DFT results

FrCsRb2Pt2H4 (Amm2) / r²SCAN / V/N: 25.3 Å³/atom
Ba2FeO3 (No. 71) / PBEsol (remark: doubtful) / V/N: 16.5 Å³/atom